Sr3RhSn3 (C2/m) | r2SCAN | orbital-resolved DOS at EF for Sr 4d (eV⁻¹ per Sr atom) 0.39 | orbital-resolved DOS at EF for Rh 4d (eV⁻¹ per Rh atom) 0.65 | orbital-resolved DOS at EF for Sn 5s (eV⁻¹ per Sn atom) 0.027 | orbital-resolved DOS at EF for Sn 5p (eV⁻¹ per Sn atom) 0.47